AuCu3-type In₃Y (space group Pm3̄m, cubic) (keeping the YSn₃ lattice) was studied in DFT-r2SCAN, where its Poisson's ratio (Hill average) equals 0.295, its longitudinal speed of sound in a polycrystal equals 3.333 km/s, its transverse speed of sound in a polycrystal equals 1.797 km/s and its elastic Debye temperature equals 201.8 K.